crystal  symmetry  system  method  remark  result
NaNdSe2  R-3m  (10-14) surface, ending in NaNdSe2 over NaNdSe2, from the bulk band edges  HSE  4f levels left out  ionization energy 5.50 eV
Ni19Ge12  C2  (110) facet, outermost layer NiGe2, subsurface Ni6Ge2  r²SCAN  -  work function 4.91 eV
monteponite (cadmium(II) oxide)  -  V(O), growth conditions giving the lowest defect formation energy  r²SCAN with HSE06 band edges  further charges may be stable; Its formation energy is below zero at every Fermi level, so either the crystal takes up this defect in bulk, or a competing phase that would limit it isn't listed  formation energy with Fermi level in mid gap -1.54 eV
ordered FeSe1.5S0.5  Pm  (110) facet, outermost layer 2 Se, subsurface 2 Fe, from the bulk band edges  r²SCAN  -  ionization energy 4.98 eV
AgZn2AlSe4  I-42m  (001) surface, ending in half a plane of Zn over 2 Se  r²SCAN  -  tensile surface stress averaged over directions -0.1 N/m
LuV0.5Mn0.5O3  Pnma  random alloy  r²SCAN+U  -  mixing energy 4.7 meV/atom; interaction parameter 0.093 eV per shared site; net spin moment 0.60 μB/atom; density 8.33 g/cm³; volume above Vegard's law 0.1 %
TaI2Cl2  Immm  Cl vacancy  r²SCAN+rVV10 with HSE06 band edges  -  zero phonon line (hole capture at charge 0) 1.37 eV; relaxation energy (hole capture at charge 0) 0.29 eV; mean phonon energy (hole capture at charge 0) 25 meV; lower bound on the Huang Rhys factor (hole capture at charge 0) 11.6; classical barrier to nonradiative capture (hole capture at charge 0) 0.98 eV; emission peak if radiative (hole capture at charge 0) 1.07 eV
Ni2Sc2O7  Fd-3m  Ni(Sc), assuming phase equilibrium with the bulk decomposition products  r²SCAN with HSE06 band edges  -  formation energy with Fermi level at valence band top (charge +3) 1.38 eV; formation energy with Fermi level at valence band top (charge +1) 0.55 eV; formation energy with Fermi level at valence band top (charge 0) 1.25 eV; formation energy with Fermi level at valence band top (charge -1) 2.66 eV
K2ZrSi3O9  P63/m  Tm on K's site  r²SCAN with HSE06 band edges  further charges may be stable; 4f levels left out  transition level above valence band (+2/+1) 5.12 eV; transition level below conduction band (+2/+1) 1.56 eV; transition level above valence band (+1/0) 5.96 eV; transition level below conduction band (+1/0) 0.72 eV
K6Na3AlSb4  P6_3/mmc  (10-10) facet, outermost layer 4 K, subsurface 2 Na, from the bulk band edges  HSE  -  ionization energy 2.42 eV
r-boron monosulfide  -  F(S)  HSE  -  transition level above valence band (+1/0) 1.09 eV; transition level below conduction band (+1/0) 1.86 eV; transition level above valence band (0/-1) 2.06 eV; transition level below conduction band (0/-1) 0.89 eV
BeTe  F-43m  Te vacancy, in the growth that favours it most  r²SCAN with HSE06 band edges  further charges may be stable  formation energy with Fermi level at valence band top (charge +2) 1.29 eV; formation energy with Fermi level at valence band top (charge +1) 2.42 eV; formation energy with Fermi level at valence band top (charge 0) 3.84 eV; formation energy with Fermi level at valence band top (charge -1) 6.00 eV; formation energy with Fermi level at valence band top (charge -2) 8.02 eV
cerium niobate  C2/c  (11-1) facet, outermost layer O, subsurface Nb  r²SCAN+U  -  calculated gap at face 0.93 eV
Ba5Si2N6  P2_12_12_1  N(i)  r²SCAN with HSE06 band edges  -  unpaired electrons (charge +2) 1; unpaired electrons (charge +1) 2; unpaired electrons (charge 0) 1; unpaired electrons (charge -1) 0.00; unpaired electrons (charge -3) 0.00
NASICON-type NaHf2(AsO4)3  -  V(Na), growth conditions giving the lowest defect formation energy  r²SCAN with HSE06 band edges  further charges may be stable  formation energy with Fermi level in mid gap -0.07 eV
Ag3SnP7  P2_1/m  (100) facet, outermost layer Ag2Sn, subsurface 3 P, from the bulk band edges  r²SCAN  -  electron affinity 4.27 eV
BeSiAsP  I2_12_12_1  O(P)  r²SCAN with HSE06 band edges  -  transition level above valence band (+1/-1) 1.16 eV; transition level below conduction band (+1/-1) 0.36 eV
Ca2ScGaTe5  Cmc21  (010) surface, ending in Te over Te  r²SCAN+rVV10  -  surface energy 0.40 J/m2
Zr4NbC5  I4/mmm  (001) surface, ending in ZrC over ZrC and NbC  r²SCAN  -  surface energy 1.69 J/m2
alpha-BeCl2  Ibam  Sc on Be's site  HSE  -  transition level above valence band (+1/0) 4.23 eV; transition level below conduction band (+1/0) 3.62 eV; transition level above valence band (0/-1) 6.73 eV; transition level below conduction band (0/-1) 1.12 eV
Y2Ru2O7  Fd-3m  neutral O vacancy, site 48f at 0.41 0.12 0.12, O-rich  r²SCAN  -  unrelaxed formation energy 4.66 eV; change of net moment 0.0 μB
Co3Cr4(PO4)6  P-1  (001) facet, outermost layer O, subsurface Cr, O and P  r²SCAN+U  -  moment within spheres of topmost atoms (Cr) 2.30 μB; moment within spheres of topmost atoms (Co) 2.54 μB
Sr2WO5  Pnma  (100) facet, outermost layer 2 O, subsurface Sr (out of SrW), O, W (out of SrW) and O, from the bulk band edges  HSE  -  electron affinity 2.08 eV
BaGe7P12  R-3  (10-11) facet, outermost layer Ba, subsurface Ge, from the bulk band edges  HSE  -  ionization energy 3.70 eV